Simulation summary

Q: What does r2SCAN meta-GGA give for Al3Ga4MgBa2 (P-4m2, tetragonal)?
A: The formation energy is -0.42 eV/atom.

Q: What does r2SCAN+U give for NiSrF4 (I4/mcm, tetragonal)?
A: The formation energy is -3.17 eV/atom.

Q: What does r2SCAN+rVV10 give for Al3H7S (P3m1, trigonal)?
A: The Al 3p orbital occupancy per atom is 1.7, the H 1s orbital occupancy per atom is 1.2, the occupied H 1s band center relative to the valence band maximum is -2.97 eV, the S 3p orbital occupancy per atom is 4.8 and the occupied S 3p band center relative to the valence band maximum is -1.15 eV.

Task: estimate the r2SCAN meta-GGA result for AgPt9Pd2 (P4/mmm, tetragonal).
Answer: plasma frequency ω_p 5.81 eV, root mean square (RMS) electron velocity on the Fermi surface 3.81 ×10⁵ m/s, ρλ 6.67 ×10⁻¹⁶ Ω m², ħω_p,min 5.49 eV, maximum Drude plasma frequency 5.97 eV and resistivity–mean free path product along the best axis 6.27 ×10⁻¹⁶ Ω m²